Calculated properties

Compound, Symmetry, System, Functional, Remark, Specific surface energy [J/m^2]
LiTlZnSe2, C2/m, "(110) surface, 11.6 Å film", SG4, doubtful: it includes the strain energy of another functional's geometry, 0.41
orthorhombic In₂STe₂, Imm2, "(100) slab, film thickness 4.4 Å", rev-vdW-DF2, doubtful: it includes the strain energy of another functional's geometry, 0.35
monoclinic Br₂Cl₄Rb₂Zr, C2/m, "(010) slab, film thickness 14.5 Å", rev-vdW-DF2, doubtful: it includes the strain energy of another functional's geometry, 0.15
orthorhombic CrRu₃, Pmmn, "(001) slab, film thickness 9.2 Å", HSE06, doubtful: it includes the strain energy of another functional's geometry, 2.73